Computed values

gaseous Pt(MeCp)Me2(NH2), name: amidodimethyl(methylcyclopentadienyl)platinum by binary-encounter-Bethe (BEB) theory on G0W0 levels//ωB97X-D3(BJ) (remark: not checked against measurements) => total electron-impact ionization cross section at 10 eV 1.01 Å², total electron-impact ionization cross section at 12 eV 2.68 Å², total electron-impact ionization cross section at 15 eV 6.33 Å², total electron-impact ionization cross section at 20 eV 13.5 Å², total electron-impact ionization cross section at 30 eV 23.5 Å², total electron-impact ionization cross section at 50 eV 31.2 Å²
gaseous SnMeCl2, name: dichloro(methyl)tin by binary-encounter-Bethe (BEB) theory on G0W0 levels//ωB97X-D3(BJ) (remark: not checked against measurements) => total electron-impact ionization cross section at 10 eV 0.109 Å², total electron-impact ionization cross section at 12 eV 0.523 Å², total electron-impact ionization cross section at 15 eV 2.54 Å², total electron-impact ionization cross section at 20 eV 6.18 Å², total electron-impact ionization cross section at 30 eV 10.8 Å², total electron-impact ionization cross section at 50 eV 14.0 Å²
gaseous [CuI]2, name: copper monoiodide dimer by binary-encounter-Bethe (BEB) theory on G0W0 levels//ωB97X-D3(BJ) (remark: not checked against measurements) => total electron-impact ionization cross section at 10 eV 0.254 Å², total electron-impact ionization cross section at 12 eV 1.45 Å², total electron-impact ionization cross section at 15 eV 3.66 Å², total electron-impact ionization cross section at 20 eV 6.64 Å², total electron-impact ionization cross section at 30 eV 10.8 Å², total electron-impact ionization cross section at 50 eV 14.5 Å²
gaseous CFI2, name: fluorodiiodomethyl radical by binary-encounter-Bethe (BEB) theory on G0W0 levels//ωB97X-D3(BJ) (remark: not checked against measurements) => total electron-impact ionization cross section at 10 eV 0.150 Å², total electron-impact ionization cross section at 12 eV 1.28 Å², total electron-impact ionization cross section at 15 eV 3.52 Å², total electron-impact ionization cross section at 20 eV 6.57 Å², total electron-impact ionization cross section at 30 eV 10.5 Å², total electron-impact ionization cross section at 50 eV 13.0 Å²
gaseous InHI, name: hydridoiodoindium by binary-encounter-Bethe (BEB) theory on G0W0 levels//ωB97X-D3(BJ) (remark: not checked against measurements) => total electron-impact ionization cross section at 10 eV 0.414 Å², total electron-impact ionization cross section at 12 eV 1.79 Å², total electron-impact ionization cross section at 15 eV 3.82 Å², total electron-impact ionization cross section at 20 eV 6.37 Å², total electron-impact ionization cross section at 30 eV 9.16 Å², total electron-impact ionization cross section at 50 eV 10.8 Å²
gaseous Pt(CO)2(thf), name: dicarbonyl(tetrahydrofuran)platinum by binary-encounter-Bethe (BEB) theory on Hartree-Fock orbitals with an ωB97M-V threshold (remark: not checked against measurements) => total electron-impact ionization cross section at 10 eV 0.274 Å², total electron-impact ionization cross section at 12 eV 1.07 Å², total electron-impact ionization cross section at 15 eV 2.85 Å², total electron-impact ionization cross section at 20 eV 6.81 Å², total electron-impact ionization cross section at 30 eV 13.8 Å², total electron-impact ionization cross section at 50 eV 20.2 Å²
gaseous MgCl(NHtBu), name: (tert-butylamido)chloromagnesium by binary-encounter-Bethe (BEB) theory on G0W0 levels//ωB97X-D3(BJ) (remark: not checked against measurements) => total electron-impact ionization cross section at 10 eV 0.299 Å², total electron-impact ionization cross section at 12 eV 0.911 Å², total electron-impact ionization cross section at 15 eV 3.32 Å², total electron-impact ionization cross section at 20 eV 8.08 Å², total electron-impact ionization cross section at 30 eV 14.6 Å², total electron-impact ionization cross section at 50 eV 19.6 Å²
gaseous TiI4, name: titanium tetraiodide by binary-encounter-Bethe (BEB) theory on G0W0 levels//ωB97X-D3(BJ) (remark: not checked against measurements) => total electron-impact ionization cross section at 10 eV 0.308 Å², total electron-impact ionization cross section at 12 eV 2.86 Å², total electron-impact ionization cross section at 15 eV 8.16 Å², total electron-impact ionization cross section at 20 eV 14.6 Å², total electron-impact ionization cross section at 30 eV 21.8 Å², total electron-impact ionization cross section at 50 eV 25.5 Å²
gaseous Zr(SiCl3)Cl3, name: trichloro(trichlorosilyl)zirconium by binary-encounter-Bethe (BEB) theory on G0W0 levels//ωB97X-D3(BJ) (remark: not checked against measurements) => total electron-impact ionization cross section at 10 eV 0.00942 Å², total electron-impact ionization cross section at 12 eV 0.350 Å², total electron-impact ionization cross section at 15 eV 3.59 Å², total electron-impact ionization cross section at 20 eV 10.5 Å², total electron-impact ionization cross section at 30 eV 19.4 Å², total electron-impact ionization cross section at 50 eV 26.0 Å²
gaseous MoClBr2, name: dibromochloromolybdenum by binary-encounter-Bethe (BEB) theory on G0W0 levels//ωB97X-D3(BJ) (remark: not checked against measurements) => total electron-impact ionization cross section at 10 eV 0.129 Å², total electron-impact ionization cross section at 12 eV 0.776 Å², total electron-impact ionization cross section at 15 eV 3.62 Å², total electron-impact ionization cross section at 20 eV 8.00 Å², total electron-impact ionization cross section at 30 eV 13.1 Å², total electron-impact ionization cross section at 50 eV 16.6 Å²
gaseous MoCl4(OMe), name: tetrachloro(methoxo)molybdenum by binary-encounter-Bethe (BEB) theory on Hartree-Fock orbitals with an ωB97M-V threshold (remark: not checked against measurements; its ionization threshold is unsure) => total electron-impact ionization cross section at 10 eV 0.0634 Å²
gaseous ScO(OH), name: hydroxooxoscandium by binary-encounter-Bethe (BEB) theory on G0W0 levels//ωB97X-D3(BJ) (remark: not checked against measurements) => total electron-impact ionization cross section at 10 eV 0.0565 Å², total electron-impact ionization cross section at 12 eV 0.747 Å², total electron-impact ionization cross section at 15 eV 1.98 Å², total electron-impact ionization cross section at 20 eV 3.73 Å², total electron-impact ionization cross section at 30 eV 5.91 Å², total electron-impact ionization cross section at 50 eV 7.86 Å²
gaseous SiCl2(NH3), name: amminedichlorosilicon by binary-encounter-Bethe (BEB) theory on G0W0 levels//ωB97X-D3(BJ) (remark: not checked against measurements) => total electron-impact ionization cross section at 10 eV 0.342 Å², total electron-impact ionization cross section at 12 eV 1.09 Å², total electron-impact ionization cross section at 15 eV 3.23 Å², total electron-impact ionization cross section at 20 eV 6.50 Å², total electron-impact ionization cross section at 30 eV 10.8 Å², total electron-impact ionization cross section at 50 eV 13.9 Å²
gaseous Al(OAc), name: (acetato)aluminium by binary-encounter-Bethe (BEB) theory on G0W0 levels//ωB97X-D3(BJ) (remark: not checked against measurements) => total electron-impact ionization cross section at 10 eV 0.484 Å², total electron-impact ionization cross section at 12 eV 1.03 Å², total electron-impact ionization cross section at 15 eV 2.11 Å², total electron-impact ionization cross section at 20 eV 4.30 Å², total electron-impact ionization cross section at 30 eV 7.53 Å², total electron-impact ionization cross section at 50 eV 10.2 Å²
gaseous Si(NMe2)3(OiPr), name: tris(dimethylamino)(isopropoxy)silane by binary-encounter-Bethe (BEB) theory on G0W0 levels//ωB97X-D3(BJ) (remark: not checked against measurements) => total electron-impact ionization cross section at 10 eV 0.759 Å², total electron-impact ionization cross section at 12 eV 1.95 Å², total electron-impact ionization cross section at 15 eV 5.43 Å², total electron-impact ionization cross section at 20 eV 14.1 Å², total electron-impact ionization cross section at 30 eV 26.9 Å², total electron-impact ionization cross section at 50 eV 37.5 Å²
gaseous HfBr(NMe2)3, name: bromotris(dimethylamido)hafnium by binary-encounter-Bethe (BEB) theory on G0W0 levels//ωB97X-D3(BJ) (remark: not checked against measurements) => total electron-impact ionization cross section at 10 eV 0.750 Å², total electron-impact ionization cross section at 12 eV 2.70 Å², total electron-impact ionization cross section at 15 eV 6.60 Å², total electron-impact ionization cross section at 20 eV 14.5 Å², total electron-impact ionization cross section at 30 eV 25.4 Å², total electron-impact ionization cross section at 50 eV 33.8 Å²